[LAK with a full core hole on r2SCAN geometries] amorphous InGaZnO4 of low density (5.53 g/cm³), O atom (neighbours Ga at 1.86 Å (which has 4 O), Zn at 1.94 Å (4 O), In at 2.32 Å (6 O), In at 2.40 Å (6 O)), defect-free, quenched sample 4, 1 eV broadening, energy scale calibrated to ZnO's measured peak (remark: not checked against measurements; a learned potential made the glass): peak absorption cross section at the oxygen K edge (1st peak out of 3) = 0.94 Mb, O K-edge absorption cross section at the 2nd of 3 peaks = 0.97 Mb, maximum cross-section of the 3rd of 3 peaks in the O K-edge absorption spectrum = 0.40 Mb